When bis(acetylacetonato)dicarbonylruthenium adsorbed on a full inhibitor layer of aniline (bound by aniline → C6H6N* + ½ H2; 5.4 per nm²) on bare Cu(111) slab (1.48 nm² surface unit cell) is calculated with transition-state theory on optB88-vdW//r2SCAN+rVV10 (remark: not checked against measurements; with estimated vibrations), the log10 of the rate constant of molecular desorption in s⁻¹ (150 °C) is 11.6 and the log10 of the rate constant of molecular desorption in s⁻¹ (250 °C) is 13.0.
We ran transition-state theory on r2SCAN+rVV10 on (cyclopentadienyl)tris(dimethylamido)hafnium adsorbed on α-cristobalite SiO2(101) at a coverage of 4.9 Cl nm⁻² (1.63 nm² surface unit cell) (remark: not checked against measurements) and found that its log10 of the rate constant of molecular desorption in s⁻¹ (150 °C) is 12.2.
When (1,3-cyclohexadiene)(p-cymene)ruthenium adsorbed on a full inhibitor layer of aniline (bound by aniline → C6H6N* + ½ H2; 4.5 per nm²) on bare TiN(100) (1.78 nm² cell) is calculated with transition-state theory on r2SCAN+rVV10 (remark: not checked against measurements; with estimated vibrations), the log10 of the rate constant of molecular desorption in s⁻¹ (150 °C) is 12.8.